PBEsol on rescaled r²SCAN geometries gives (111) cleavage with Al replacing Co atoms at the fracture plane in CoSi2 in Fm-3m (fluorite-type structure, 2.05 Al per nm² or 1 per 4 primitive cells of the plane, neutral cell, cut between atomic planes 1.53 Å apart, with Si outermost on both sides) (remark: not checked against measurements) a change in the rigid work of separation per Al atom (from the pure crystal's) of -0.66 eV, a peak traction (in rigid separation, estimated at r2SCAN's peak opening) of 28.5 GPa and a relative change in the peak traction (from the pure crystal's, estimated at r2SCAN's peak opening) of -2.3 %.